GaCd₃Pd₈ (#1); optPBE-vdW (remark: doubtful: it includes the strain energy of another functional's geometry); alloy formation enthalpy from the C2/m parent compounds Pd₂Cd and Pd₂Ga: 2.104 meV per atom